First-principles data

| Compound | Space group | Case | Method | Remark | Result | measured |
|---|---|---|---|---|---|---|
| CaTl2Br4 | C2/m | (001) surface, 15.8 Å film | sX-LDA | - | theoretical smallest direct gap 3.986 eV | - |
| Hf2S4Se2Zr | C2, #5 | 2D form, 2L | HSE06+D3 | - | theoretical smallest direct gap 2.240 eV; hole mass (harmonic mean over directions) 0.248 m_e | - |
| Ag2BaS2SiTe2 | C2, #5 | (1 0 0)-oriented surface, 7.1 Å thick film | HSE06 hybrid DFT | - | theoretical smallest direct gap 2.746 eV | - |
| SrPb2Te3 (strontium lead telluride) | P-3m1, #164 | (11-20)-oriented surface, 6.9 Å thick film | GW (G₀W₀@r2SCAN) | - | theoretical smallest direct gap 1.450 eV | - |
| ordered GaP0.5Sb0.5 | P3m1, #156 | (11-20)-oriented surface, 6.1 Å thick film | HSE12+SOC | - | theoretical smallest direct gap 1.360 eV | - |
| AuBrCa2O2 | R-3m, #166 | (11-20)-oriented surface, 9.4 Å thick film | HSE06 hybrid DFT | - | theoretical smallest direct gap 3.467 eV | - |
| Cs2MgSnTe4 | I-42m | (100) surface, 9.0 Å film | N12-SX | - | theoretical smallest direct gap 2.423 eV | - |
| 2H-Si | - | (10-11)-oriented surface, H-capped slab of thickness 4.4 Å | HSE06 hybrid DFT | - | theoretical smallest direct gap 2.700 eV; surface energy relative to the bulk and H2 molecules 0.260 J/m² | bulk Si (Fd-3m): smallest direct gap = 3.37 eV (298 K) |
| CaY2As2 (calcium yttrium arsenide) | P4/mbm, #127 | (1 0 1)-oriented surface, 10.5 Å thick film | HSE06 hybrid DFT | doubtful: the gap is so narrow that the bands may be crossed or inverted | theoretical smallest direct gap 0.143 eV | - |
| GaIn3SSe3 | Pmc21, #26 | 2D form, 2L | HISS | - | theoretical smallest direct gap 2.353 eV | - |
| Sr2Ag2ZrS5 (strontium silver zirconium sulfide) | C2/m, #12 | (0 1 0)-oriented surface, 7.7 Å thick film | HSE06 hybrid DFT | - | theoretical smallest direct gap 2.930 eV | - |
| HgS2SeZn2 | P3m1, #156 | (11-20)-oriented surface, 9.9 Å thick film | HISS+SOC | - | theoretical smallest direct gap 2.663 eV | - |